Simulation summary

Calculations on Ir2 Nb1 Ni1 [No. 123] with DFT (r2SCAN) yield a perceptual lightness L* of 84, a CIE 1976 a* coordinate of -1, a CIE b* of 0.00 and a CIELAB chroma C* of 1.
With DFT (r2SCAN), we obtain for AuOCl (gold oxychloride) [No. 148] a bulk/shear modulus ratio of 2.82, a longitudinal wave speed cL of 3.35 km/s, a shear wave velocity of 1.64 km/s, a vm of 1.85 km/s, a characteristic Debye temperature Θ of 205 K and a minimum lattice thermal conductivity κ_min of 0.51 W/(m K).